Calculated properties

amorphous In-Ga-Zn oxide (In:Ga:Zn = 3:1:2), O atom (bonded to 1 In, 1 Ga and 2 Zn; 3.20 Å from the defect) at an O vacancy (charge +2; the missing O was bonded to 2 In, 1 Ga and 1 Zn; nearest metals In at 2.0 Å, Ga at 2.1 Å, In at 2.6 Å, Zn at 2.8 Å and Zn at 3.2 Å) by HSE06 on r²SCAN geometries (remark: such values missed their lab check; a learned potential made the glass; includes a lasting rearrangement of the glass; the sign means little, as η is near 1) -> ¹⁷O C_Q -1.83 MHz
BiSbTe3 [P2/m], Be on Sb's site, an ordered alloy by DD-RSH-CAM (remark: this method missed its lab check) -> highest stable charge state 0.00 e, minimum stable charge state -1 e
polar o-phase (Pca21) Hf0.5Zr0.5O2 (001) film with 6 layers of metal ions and vacuum on both sides, polar c axis, alternate Hf and Zr layers, 1 × 2 in-plane cell, OH⁻/H⁺ passivation (2 of each, OH⁻ on the positive face, H⁺ on the negative face), 2 Lu-for-Hf substitution and 1 O vacancy per 53 Å² cell, dopants in the outermost cation plane at the negative face by PBEsol on r²SCAN+rVV10 geometries (remark: the same calculation in r2SCAN+rVV10 missed its lab check; includes a rearrangement of a face with the dopants in the middle) -> segregation energy of Lu from the film's middle, negative if favorable -0.190 eV per Lu
HF-induced splitting of Zr(OH)2F-OZr(OH)3 (ZrO2 model cluster) at its Zr–O bond under aqueous conditions, 3 additional explicit H₂O, etchant at 1 mol L⁻¹, path starting with binding of the new group at the metal center by r²SCAN-D4/SMD//B3LYP-D4 (remark: this method missed its lab check; the change with temperature is unreliable; the metal has fewer neighbors than in many solids, so may react far more easily than its film; the metal may hold too few waters; ωB97M-V's barriers on metals are below measured ones; forms with a further bridge, which can be much lower, were left out) -> common logarithm of the transition-state theory (TST) rate per bond per second in 1 molar etchant at 80 °C 6.0
adsorbate-free Pt(111) surface, ordered monolayer of the amine C8H19N (R-NH2 → RNH2*, R = octyl), 3.75 molecules/nm², 1 per cell by optB88-vdW on rev-vdW-DF2 geometries (remark: not checked against measurements; noisy by about 0.05 eV) -> substrate work function before coating 6.00 eV
HfSSe/SnS2 heterobilayer (top/bottom) in AbC/BaC stacking, upper layer S-Hf-Se bottom to top, anion positions in capital letters, lowest plane first, strained to remove the lattice mismatch by optB86b-vdW (remark: not checked against measurements) -> electrostatic potential jump from the vacuum below to the vacuum above 8.9 mV, rigid-layer shear (C) mode frequency 16.9 cm-1, interlayer breathing mode frequency in the rigid-layer approximation 32.0 cm-1
gas-phase ion-pair formation e⁻ + Nb(O)Et3 → NbEt3⁺ + O⁻ + e⁻ by ωB97M-V//ωB97X-D3(BJ) (remark: not checked against measurements) -> thermochemical threshold at 0 K 11.72 eV
CHC(ad) → C2(ad) + H(ad) on Al/Rh-terminated RhAl(110) precovered with 15.8 × 10¹⁴ Al atoms/cm², simulation cell of 1.01 nm² in the surface plane by rev-vdW-DF2 (remark: not checked against measurements; the surface itself rearranges; an adsorbed state may be short-lived) -> reaction energy relative to isolated adsorbed species, without coadsorbate interactions 0.68 eV
amorphous HfO2 with 6.7 OH per nm², I atom (bonded to Ti; accepting 2 H bonds from O; one of 3 alike) of intact adsorbed TiI4, coverage 0.84 per nm² by PBEsol ΔSCF on r²SCAN+rVV10 geometries (remark: not checked against measurements; one small patch, and a learned potential made the glass) -> core-level I 3d5/2 binding-energy shift (relative to I bonded to Ti in gaseous titanium tetraiodide) -2.57 eV
germanium monovacancy near the interface of Al2O3 with the (001) face of germanium, 3.3 Å into the germanium beneath its Al2O3-covered top (001) surface (interface 1), position bonded to 4 Ge by DFT-HSE06 (remark: one site in one model; one charge is only metastable; not converged with the cell's size; this method missed its lab check) -> -2/-3 trap level above the germanium valence band edge 0.72 eV, Ec − E(-2/-3), Ge -0.05 eV, E(-2/-3) − EV, with EV of amorphous Al2O3 3.00 eV, trap depth below the conduction band of amorphous Al2O3, -2/-3 transition 2.44 eV, -3/-4 trap level above the germanium valence band edge 0.99 eV, Ec − E(-3/-4), Ge -0.32 eV
gas-phase oxidative addition Rh(EtCp)(CO) + PH3 → RhH(EtCp)(PH2)(CO) by ωB97X-D3(BJ) -> Rh partial charge in the first reactant (Hirshfeld scheme) 0.21 e, length of the reacting P–H bond in the second reactant 1.42 Å, Mayer bond order of the second reactant's reacting phosphorus–hydrogen bond 0.98, Hirshfeld charge at the P center of the second reactant 0.02 e
GaSb:Se (F-43m, N_Se = 5.5×10²⁰ cm⁻³, 3.12% of Sb sites), neutral dopant superlattice, r2SCAN+rVV10 cell parameters of the undoped host by DFT-r2SCAN (remark: the same calculation in HSE06 missed its lab check) -> optical effective mass change with SOC relative to the value without SOC (undoped host, rigid bands, equal electron count) 1 %